Calculated properties

Fe$_{2}$Li$_{2}$NiO$_{5}$ (#2) | r2SCAN+U | volume per atom: 9.1 Å³ per atom
CN$_{3}$P (#167) | r2SCAN+rVV10 | volume per atom: 6.9 Å³ per atom
sodium tantalum tungsten nitride (NaTaWN4) (P-1, No. 2) | r²SCAN | volume per atom: 13.8 Å³ per atom
O$_{4}$SeSn$_{2}$ (#44) | r2SCAN+rVV10 | volume per atom: 14.1 Å³ per atom
Ba2Mn2P3H (Cmcm, No. 63) | r²SCAN | volume per atom: 23.4 Å³ per atom
Os$_{7}$Sb$_{3}$Ti$_{5}$ (#160) | r²SCAN | volume per atom: 16.1 Å³ per atom
Li3MnAl2NbO7 (R3m) | r2SCAN+U | volume per atom: 9.0 Å³ per atom
AuSb$_{5}$Ti$_{3}$ (#193) | r2SCAN+rVV10 | volume per atom: 21.2 Å³ per atom